Simulation summary

We ran r²SCAN+rVV10 on Rb4Si2Se3S3 (space group Cm) and found that its formation enthalpy is -1.24 eV/atom.
When alpha-PbF₂ is calculated with r²SCAN, Reuss's bound at 300 K, the bulk modulus (Reuss bound) at room temperature calculated with r²SCAN is 45 GPa. In the lab, PbF2 (Pnma) shows a bulk modulus of 66 GPa (PbCl2 type).